Computed values

According to r²SCAN+rVV10, Cr2Se2ClI (space group Pmm2, No. 25) (+3% biaxial strain in the (001) plane) has a lattice constant a of 3.761 Å, a lattice parameter b of 5.169 Å, a c-axis length of 7.737 Å, a density ρ of 4.684 g/cc, a nearest-neighbor distance averaged over all atoms of 2.526 Å and a minimum first-shell distance around I of 2.701 Å.
At the PET-OMat-S (machine-learned potential) level, Ti3MoCu2 (space group P-3m1, No. 164) shows a B0 of 138 GPa.
At the DFT (r2SCAN) level, BaRuN3 (space group Cmcm) shows an average volume per atom of 16.0 Å^3/atom.
According to CHGNet 0.3.0 (machine-learned potential), rhombohedral BiFeO3 (space group R3c) (+5.4% shear strain between [1-100] and [11-20]) has an E_strain of 4.081 meV per atom and a shear stress σs of 1.826 GPa.
At the hybrid DFT (HSE06) level, Sr3Y2Cu2O5Se2 (space group I4/mmm, No. 139) shows a computed band-gap energy of 2.35 eV.
According to PBEsol+SOC, Co4CuIn5 (space group P4/mmm, No. 123) has an average DOS within approximately ±0.2 eV of the Fermi level of 0.568 states/eV per atom, a largest local spin magnetic moment μ_spin of 0.532 μ_B and a largest absolute orbital contribution to an atom's magnetic moment of 0.043 μ_B.
According to LAK, wolframite indium tantalate (space group P2/c, No. 13) (-3% uniaxial strain along [100], other dimensions held) has an E_strain of 10.20 meV per atom and an applied uniaxial stress (σ > 0 for tension) of -8.216 GPa.
According to DFT-LDA, Au2In4Pb (space group I4mm, No. 107) (remark: doubtful: it includes the strain energy of another functional's geometry) has a formation energy from the elements of -0.04 eV per atom.
At the HSE06+D3 level, germanium tetrafluoride (space group I-43m, No. 217) (at 1 GPa) shows a computed band-gap energy of 8.02 eV.
According to vdW-DF-C09, MgHF (space group Pmn21, No. 31) has an average volume per atom of 10.7 Å^3/atom.
At the DFT (r2SCAN) level, Rb2WClI2Br3 (space group Fmm2, No. 42) (+1% uniaxial strain along [100]) shows a maximum first-shell Rb–neighbour separation r_max of 3.907 Å.
At the DFT (r2SCAN) level, KRb5Ag2Br4 (space group C2/m, No. 12) shows an electron band mass of 0.69 m0.
At the hybrid DFT (HSE06) level, Mg5Y (space group P6/mmm, No. 191) shows an average DOS within approximately ±0.2 eV of the Fermi level of 0.351 states/eV per atom.
At the DFT (PBEsol) level, SrB2O4 (space group Cccm) shows a B0 of 102 GPa.
At the rev-vdW-DF2 level, BaAg2ZnSn (space group Imm2, No. 44) shows an average DOS within approximately ±0.2 eV of the Fermi level of 0.370 states/eV per atom.
At the hybrid DFT (HSE06) level, L12 Fe3Ga (+1% uniaxial strain along [110]) shows a net spin moment of 1.99 μ_B/atom.